Computed values

## Si2N2O in Cmc21, O on N's site next to a vacancy of N, charge +1, spin 1/2, about C1 symmetry, nucleus: N with 3 Si at 1.71 to 1.74 Å, 4.7 Å from the atom with the most spin
HSE06 results
remark: this charge is never the stable one
nitrogen-14 hyperfine interaction tensor eigenvalue closest to zero: 10.4 MHz
¹⁴N principal hyperfine coupling constant (middle by magnitude): 10.6 MHz
principal ¹⁴N hyperfine coupling constant of largest magnitude: 19.9 MHz
core contribution to A_iso(¹⁴N): -2.82 MHz